| Formula | Space group | Theory | Remark | Absolute value of the hydrostatic deformation potential of the HSE06 band gap [eV] |
|---|---|---|---|---|
| holmium scandium oxide (Ho3ScO6) | R-3 | derived from HSE06 under pressure (with r²SCAN+rVV10's cells and pressures) | 4f levels left out | 5.64 |